Q: What does BLYP give for SnTiSrBaO6 (Pmmm) (remark: doubtful: it includes the strain energy of another functional's geometry)?
A: The energy of mixing ΔE_mix (reference states: Ba2TiSnO6 and Sr2TiSnO6, both in space group P4/mmm) is 3.645 meV atom⁻¹.